transition-state theory on optB88-vdW//r2SCAN+rVV10 gives hexafluoroacetylacetone (enol) adsorbed on bare W(110) (1.13 nm² cell) (remark: not checked against measurements) a Arrhenius activation energy of molecular desorption (250 °C) of 3.18 eV, a log10 of the rate constant of molecular desorption in s⁻¹ (150 °C) of -17.8, a log10 of the rate constant of molecular desorption in s⁻¹ (250 °C) of -10.5, a log10 of the rate constant of molecular desorption in s⁻¹ (350 °C) of -5.6 and a log10 of the rate constant of molecular desorption in s⁻¹ (450 °C) of -2.1. transition-state theory on rev-vdW-DF2//r2SCAN+rVV10 gives MoOCl4 adsorbed on non-crystalline SiO₂ with 4.1 surface OH groups per square nanometer (surface cell area 1.45 nm²) (remark: not checked against measurements; one patch of a glass that a learned potential made; the slab has a lower form) a Arrhenius activation energy of molecular desorption (250 °C) of 0.68 eV, a log10 of the rate constant of molecular desorption in s⁻¹ (150 °C) of 9.3, a log10 of the rate constant of molecular desorption in s⁻¹ (250 °C) of 10.9, a log10 of the rate constant of molecular desorption in s⁻¹ (350 °C) of 11.9 and a log10 of the rate constant of molecular desorption in s⁻¹ (450 °C) of 12.7. transition-state theory on optB88-vdW//r2SCAN+rVV10 predicts that ethanol adsorbed on Cu (111), bare (surface cell area 0.88 nm²) (remark: not checked against measurements) has a Arrhenius activation energy of molecular desorption (250 °C) of 0.44 eV, a log10 of the rate constant of molecular desorption in s⁻¹ (150 °C) of 10.6, a log10 of the rate constant of molecular desorption in s⁻¹ (250 °C) of 11.7, a log10 of the rate constant of molecular desorption in s⁻¹ (350 °C) of 12.3 and a log10 of the rate constant of molecular desorption in s⁻¹ (450 °C) of 12.8. transition-state theory on optB88-vdW//r2SCAN+rVV10 predicts that bis(ethylcyclopentadienyl)ruthenium adsorbed on a full inhibitor layer of aniline (bound by aniline + OH* → C6H6N* + H2O; 2.7 per nm²), less one molecule per cell, on amorphous TiO2 with 4.1 OH per nm² (1.46 nm² cell) (remark: not checked against measurements; one patch of a glass that a learned potential made; with estimated vibrations) has a Arrhenius activation energy of molecular desorption (250 °C) of 1.29 eV, a log10 of the rate constant of molecular desorption in s⁻¹ (150 °C) of 2.9, a log10 of the rate constant of molecular desorption in s⁻¹ (250 °C) of 5.9 and a log10 of the rate constant of molecular desorption in s⁻¹ (350 °C) of 7.8. transition-state theory on r2SCAN+rVV10 gives MoCl5 adsorbed on a full inhibitor layer of bis(dimethylamino)dimethylsilane (bound by SiMe2(NMe2)2 + H* → SiC4H12N* + C2H7N; 1.7 per nm²) on non-crystalline HfO₂ with 6.7 surface OH groups per square nanometer (surface cell area 1.19 nm²) (remark: not checked against measurements; one patch of a glass that a learned potential made; with estimated vibrations) a Arrhenius activation energy of molecular desorption (400 °C) of 0.64 eV, a log10 of the prefactor of molecular desorption in s⁻¹ (400 °C) of 16.5, a log10 of the rate constant of molecular desorption in s⁻¹ (250 °C) of 10.3, a log10 of the rate constant of molecular desorption in s⁻¹ (400 °C) of 11.7 and a log10 of the rate constant of molecular desorption in s⁻¹ (550 °C) of 12.6. transition-state theory on optB88-vdW//r2SCAN+rVV10 gives ethanol adsorbed on amorphous Ta2O5 with 4.7 OH per nm² (1.27 nm² cell) (remark: not checked against measurements; one patch of a glass that a learned potential made; the slab has a lower form) a Arrhenius activation energy of molecular desorption (250 °C) of 1.11 eV, a log10 of the rate constant of molecular desorption in s⁻¹ (150 °C) of 3.8, a log10 of the rate constant of molecular desorption in s⁻¹ (250 °C) of 6.4, a log10 of the rate constant of molecular desorption in s⁻¹ (350 °C) of 8.1 and a log10 of the rate constant of molecular desorption in s⁻¹ (450 °C) of 9.3. transition-state theory on HSE06-D3(BJ)//r2SCAN+rVV10 gives HfCl4 adsorbed on a full inhibitor layer of butanal (bound by butanal + H* → C4H9O*; 3.0 per nm²) on hydroxylated (-111) surface of monoclinic ZrO₂, with 4.5 bridging OH groups per nm² (surface cell area 1.33 nm²) (remark: not checked against measurements; with estimated vibrations) a Arrhenius activation energy of molecular desorption (250 °C) of 1.77 eV, a log10 of the rate constant of molecular desorption in s⁻¹ (150 °C) of -2.7, a log10 of the rate constant of molecular desorption in s⁻¹ (250 °C) of 1.3 and a log10 of the rate constant of molecular desorption in s⁻¹ (350 °C) of 4.0. transition-state theory on optB88-vdW//r2SCAN+rVV10 gives diethyl sulfide adsorbed on Ru (0001), bare (surface cell area 1.01 nm²) (remark: not checked against measurements) a Arrhenius activation energy of molecular desorption (250 °C) of 1.98 eV, a log10 of the rate constant of molecular desorption in s⁻¹ (150 °C) of -6.3, a log10 of the rate constant of molecular desorption in s⁻¹ (250 °C) of -1.8, a log10 of the rate constant of molecular desorption in s⁻¹ (350 °C) of 1.2 and a log10 of the rate constant of molecular desorption in s⁻¹ (450 °C) of 3.4. transition-state theory on optB88-vdW//r2SCAN+rVV10 predicts that bis(cyclopentadienyl)dimethylhafnium adsorbed on TiN(111), with a full layer of O in the places of the next N, and H on one O in three (0.93 nm² cell) (remark: not checked against measurements) has a Arrhenius activation energy of molecular desorption (250 °C) of 0.97 eV, a log10 of the rate constant of molecular desorption in s⁻¹ (150 °C) of 6.6, a log10 of the rate constant of molecular desorption in s⁻¹ (250 °C) of 8.8, a log10 of the rate constant of molecular desorption in s⁻¹ (350 °C) of 10.3 and a log10 of the rate constant of molecular desorption in s⁻¹ (450 °C) of 11.3. transition-state theory on optB88-vdW//r2SCAN+rVV10 gives H2 adsorbed on amorphous Si3N4 with 4.3 NH2 and 4.3 NH per nm², carrying the product of Ru(chd)(CO)3 → Ru(chd)(CO)2* + CO (1.16 nm² cell) (remark: not checked against measurements; one patch of a glass that a learned potential made; the slab has a lower form) a Arrhenius activation energy of molecular desorption (250 °C) of 0.12 eV, a log10 of the rate constant of molecular desorption in s⁻¹ (150 °C) of 11.7, a log10 of the rate constant of molecular desorption in s⁻¹ (250 °C) of 12.0, a log10 of the rate constant of molecular desorption in s⁻¹ (350 °C) of 12.1 and a log10 of the rate constant of molecular desorption in s⁻¹ (450 °C) of 12.2. transition-state theory on rev-vdW-DF2//r2SCAN+rVV10 gives isopropoxodimethylaluminium adsorbed on a full inhibitor layer of bis(dimethylamino)dimethylsilane (bound by SiMe2(NMe2)2 + H* → SiC4H12N* + C2H7N; 1.8 per nm²), less one molecule per cell, on non-crystalline Al₂O₃ with 7.2 surface OH groups per square nanometer (surface cell area 1.11 nm²) (remark: not checked against measurements; one patch of a glass that a learned potential made; the slab has a lower form; with estimated vibrations) a Arrhenius activation energy of molecular desorption (250 °C) of 2.04 eV, a log10 of the rate constant of molecular desorption in s⁻¹ (150 °C) of -3.7, a log10 of the rate constant of molecular desorption in s⁻¹ (250 °C) of 0.9 and a log10 of the rate constant of molecular desorption in s⁻¹ (350 °C) of 4.1. transition-state theory on optB88-vdW//r2SCAN+rVV10 gives bis(ethylcyclopentadienyl)ruthenium adsorbed on a full inhibitor layer of 3-hexyne (bound by hexyne → C6H9* + ½ H2; 3.3 per nm²) on bare Mo(110) (1.54 nm² cell) (remark: not checked against measurements; with estimated vibrations) a Arrhenius activation energy of molecular desorption (250 °C) of 0.87 eV, a log10 of the rate constant of molecular desorption in s⁻¹ (150 °C) of 7.9, a log10 of the rate constant of molecular desorption in s⁻¹ (250 °C) of 9.9 and a log10 of the rate constant of molecular desorption in s⁻¹ (350 °C) of 11.2. transition-state theory on rev-vdW-DF2//r2SCAN+rVV10 gives butanethiol adsorbed on bare Si-Co-Si-terminated CoSi₂(111) surface (surface cell area 1.10 nm²) (remark: not checked against measurements) a Arrhenius activation energy of molecular desorption (250 °C) of 1.01 eV, a log10 of the rate constant of molecular desorption in s⁻¹ (150 °C) of 5.8, a log10 of the rate constant of molecular desorption in s⁻¹ (250 °C) of 8.2, a log10 of the rate constant of molecular desorption in s⁻¹ (350 °C) of 9.7 and a log10 of the rate constant of molecular desorption in s⁻¹ (450 °C) of 10.8.